Ti3Ga3Al2 (Pmmm) by rev-vdW-DF2 => D(E) averaged from about 0.2 eV below to about 0.2 eV above E_F 0.551 states/eV per atom
TaNbN (Cm), +1.5% equibiaxial strain in (001) by r2SCAN => D(E) averaged from about 0.2 eV below to about 0.2 eV above E_F 0.344 states/eV per atom, mean in-plane stress (negative in compression) 7.034 GPa
Hf2MoSe4Te2 (P-6m2), on the lattice of W2MoSe4Te2 by TASK => D(E) averaged from about 0.2 eV below to about 0.2 eV above E_F 0.232 states/eV per atom
Ni2C (P42/mnm) by PBEsol => D(E) averaged from about 0.2 eV below to about 0.2 eV above E_F 0.365 states/eV per atom
copper indium diselenide (CuInSe2) (R-3m) by PBEsol+D3(BJ) => D(E) averaged from about 0.2 eV below to about 0.2 eV above E_F 0.502 states/eV per atom, average v_F 4.941 10⁵ m/s
Sn2Ge3Se2Te3 (R-3m) by vdW-DF2 => D(E) averaged from about 0.2 eV below to about 0.2 eV above E_F 0.026 states/eV per atom
Hf6MnAs2 (P-62m) by mBEEF => D(E) averaged from about 0.2 eV below to about 0.2 eV above E_F 0.718 states/eV per atom, spin polarisation of the electronic states near the Fermi level -3.11 %, maximum site-projected spin moment 2.215 μ_B
YbMn2Ge2 (I4/mmm) by PBEsol (remark: not the ground state; doubtful) => D(E) averaged from about 0.2 eV below to about 0.2 eV above E_F 0.615 states/eV per atom
TaPd (P4/nmm) by HSEsol => D(E) averaged from about 0.2 eV below to about 0.2 eV above E_F 0.355 states/eV per atom, average v_F 6.709 10⁵ m/s
NiAs-type scandium monotelluride, uniaxial strain ∥ [11-20]: -2.4%, transverse dimensions constant by MS1 => D(E) averaged from about 0.2 eV below to about 0.2 eV above E_F 0.716 states/eV per atom, total energy per atom referenced to zero strain 5.027 meV/atom, longitudinal stress in uniaxial tension (+) or compression (−) -2.201 GPa
double perovskite Ba2CaReO6 (I4/m) by WC => D(E) averaged from about 0.2 eV below to about 0.2 eV above E_F 0.442 states/eV per atom
PtCu2Al3 (P-3m1) by optB86b-vdW => D(E) averaged from about 0.2 eV below to about 0.2 eV above E_F 0.237 states/eV per atom
FeCoPt5 (R3m), +1.5% uniaxial strain along [0001], other dimensions held by PBEsol => D(E) averaged from about 0.2 eV below to about 0.2 eV above E_F 1.001 states/eV per atom, spin polarisation of the electronic states near the Fermi level -23.73 %, maximum site-projected spin moment 2.944 μ_B, total energy per atom referenced to zero strain 3.587 meV/atom, longitudinal stress in uniaxial tension (+) or compression (−) 5.590 GPa
ordered Mg0.25Cd0.75Se0.75Te0.25 (Pmm2) by r2SCAN => D(E) averaged from about 0.2 eV below to about 0.2 eV above E_F 0.101 states/eV per atom
FePt2Ga (I4/mmm) by OFR2 => D(E) averaged from about 0.2 eV below to about 0.2 eV above E_F 0.417 states/eV per atom, average v_F 5.222 10⁵ m/s, spin polarisation of the electronic states near the Fermi level -43.09 %, maximum site-projected spin moment 2.981 μ_B
Sr2ZrPt3Sb4 (P-4m2), +2.4% biaxial strain in (001), no Poisson relaxation by HSE06 => D(E) averaged from about 0.2 eV below to about 0.2 eV above E_F 0.358 states/eV per atom
U3RuRh2Sn3 (P-6) by PBEsol+SOC => D(E) averaged from about 0.2 eV below to about 0.2 eV above E_F 1.677 states/eV per atom, maximum site-projected spin moment 1.563 μ_B, magnitude of the largest atomic orbital magnetic moment 2.200 μ_B
Sc4SeTe2 (R-3m) by BEEF-vdW => D(E) averaged from about 0.2 eV below to about 0.2 eV above E_F 1.046 states/eV per atom
Zr4AlSiC2 (P-6m2), on the lattice of Zr4GaSiC2 by r2SCAN-L => D(E) averaged from about 0.2 eV below to about 0.2 eV above E_F 0.393 states/eV per atom
SrAuBi (P-6m2) by WC => D(E) averaged from about 0.2 eV below to about 0.2 eV above E_F 0.297 states/eV per atom, average v_F 3.893 10⁵ m/s
Ag2NiAu (P4/mmm), under 1.5 GPa pressure by PBEsol (remark: doubtful: the average over energy may be far from the value at the Fermi level itself, and can even change the other way) => D(E) averaged from about 0.2 eV below to about 0.2 eV above E_F 0.624 states/eV per atom
anti-CdI2-type CTa2 by LDA+SOC => D(E) averaged from about 0.2 eV below to about 0.2 eV above E_F 0.208 states/eV per atom, average v_F 3.302 10⁵ m/s
MoRu2B4 (Immm), in the unit cell of MoFe2B4 by PBEsol => D(E) averaged from about 0.2 eV below to about 0.2 eV above E_F 0.507 states/eV per atom
TaP (Cmcm), +2% biaxial strain in the (001) plane by PBEsol => D(E) averaged from about 0.2 eV below to about 0.2 eV above E_F 0.495 states/eV per atom, average v_F 4.848 10⁵ m/s, total energy per atom referenced to zero strain 15.05 meV/atom, mean in-plane stress (negative in compression) 7.705 GPa